DFT results

| Crystal | Case | Functional | Remark | Reaction energy per molecule (from the uncoated surface and the gas, negative if favourable) [eV] | Work function of the uncoated surface [eV] |
|---|---|---|---|---|---|
| bare (100) surface of TiN | ordered monolayer of the alcohol C18H38O (R-OH → RO* + ½ H2, R = octadecyl), 4.48 molecules per nm², 2 per cell | BEEF-vdW on rev-vdW-DF2 geometries | not checked against measurements | -2.41 | 3.14 |
| bare Ag(111) substrate | ordered monolayer of the carboxylic acid C8H8O2 (R-COOH → RCOO* + ½ H2, R = benzyl), 4.63 molecules per nm², 2 per cell | r2SCAN+rVV10 on rev-vdW-DF2 geometries | not checked against measurements | -0.89 | 4.53 |